Computed values

r2SCAN+rVV10 run on TiV3Te8 (R-3m) finished: Js = 0.15 T, degree of spin polarisation at the Fermi energy = 53 %
r2SCAN+U run on RbNaPuF6 (P-31c) finished: Js = 0.26 T
r²SCAN run on TaV₂Ru (F4̄3m) finished: Js = 0.15 T, degree of spin polarisation at the Fermi energy = -56 %
r²SCAN run on Ba2CuTi2F14 (C2/c) finished: Js = 0.042 T
r²SCAN run on Bi₄CrS₇ (C2/m) finished: Js = 0.16 T, degree of spin polarisation at the Fermi energy = 90 %
r²SCAN run on CrCo₂Ni₉ (P4/mmm) finished: Js = 1.15 T, degree of spin polarisation at the Fermi energy = -12 %
r2SCAN+U run on KCrH₂F₆ (C2/c) finished: Js = 0.27 T
r2SCAN+rVV10 run on Ba₅P₂ (C2/c) finished: Js = 0.082 T, degree of spin polarisation at the Fermi energy = 77 %
r2SCAN+U run on La₂NiAlO₆ (C2/m) finished: Js = 0.10 T
r²SCAN run on RaVS₃ (Cmc2₁) finished: Js = 0.096 T
r2SCAN+U run on Sr₃Mn₂ScO₉ (P3̄m1) finished: Js = 0.46 T, degree of spin polarisation at the Fermi energy = -100 %
r2SCAN+rVV10 run on GaMo4Te8 (F-43m) finished: Js = 0.036 T